Task: estimate the HSE06 result for the (100) AgCuHgSiS4 surface in I-4 (slab thickness = 5.5 Å).
Answer: ionization energy 6.5 eV

Task: estimate the TM result for a neutral Zn vacancy in MgZn3Se4 in P-43m (32-atom cell) (remark: doubtful: the moment doesn't fit the electron count, so bands are partly filled on this k-mesh).
Answer: net spin moment of the cell 0.885 μB and largest spin moment on one atom 0.103 μB

Task: estimate the MACE-MPA-0+D3(BJ) (machine-learned potential) result for a sheet of HfSn2S6 in C2/m (1 layer).
Answer: energy of formation -0.8 eV/atom

Task: estimate the HSE06 result for neutral arsenic on the magnesium site (As_{Mg}) (site 1 of 3) in CsMg3CdAs3 in Pmm2 (periodic cell with 32 atoms) (remark: doubtful).
Answer: theoretical widest gap near the Fermi level 0.385 eV

Task: estimate the r2SCAN+D3(BJ) result for a sheet of ZrSnSe4 in Cmc21 (2 layers).
Answer: hole mass (harmonic mean over directions) 0.451 m_e

Task: estimate the r2SCAN result for a zinc-for-aluminum substitution (Zn_{Al}) (site 1 of 6) in Al2AsSb in Pm (1 out of 12).
Answer: lattice constant a 7.290 Å, lattice constant b 4.118 Å, lattice constant c 10.36 Å, mean distance from the doped site to its 4 nearest neighbours 2.544 Å and change in volume per atom -0.671 %

Q: What does PBEsol give for a neutral copper vacancy (V_{Cu}) in Pd6CuGa in P4/mmm (periodic cell with 32 atoms)?
A: The density of states within about 0.4 eV of the Fermi level is 0.929 states/eV per atom.

Q: What does PBEsol give for a zirconium-for-hafnium substitution (Zr_{Hf}) in Hf6O in R-3 (1 out of 24)?
A: The substitution energy is 0.0 eV.

Q: What does PBEsol give for BaSrTiSnO6 in F-43m?
A: The static permittivity is 41.

Q: What does PBEsol give for MgHfZrZn in P4mm?
A: The density of states within about 0.2 eV of the Fermi level is 0.719 states/eV per atom, the mean Fermi velocity is 3.554 10⁵ m/s, the shear modulus (Hill average) is 43.31 GPa, the Young's modulus (Hill average) is 110.4 GPa, the elastic constant C11 is 139.1 GPa and the elastic constant C12 is 35.97 GPa.

Task: estimate the HSE06 result for Pt substituting for Rh in ScRhSi3 in Cmmm (25% Pt).
Answer: density of states within about 0.4 eV of the Fermi level 0.278 states/eV per atom

Task: estimate the TASK result for neutral gold on the sulfur site (Au_{S}) (site 3 of 4) in AuAsS4 in P-1 (periodic cell with 36 atoms).
Answer: theoretical widest gap near the Fermi level 0.789 eV and theoretical gap between filled and empty levels 0.377 eV

Q: What does PBEsol give for a slab cut parallel to the (0001) plane of Co3Pd (ca. 8 Å thick, outermost palladium exchanged for copper)?
A: The net moment is 1.4 μB/atom.

Q: What does PBEsol give for an antimony-for-aluminum substitution (Sb_{Al}) in MnAl (manganese aluminum) in P4/mmm (1 out of 16)?
A: The substitution energy is 1.2 eV.

Task: estimate the r2SCAN result for the (100) YTaN2O surface in Pnma (slab thickness = 8.5 Å).
Answer: electron affinity 3.6 eV

Q: What does r2SCAN give for the (100) Nb6Mo surface in C2/m (slab thickness = 10.2 Å)?
A: The theoretical band gap is 0.0 eV.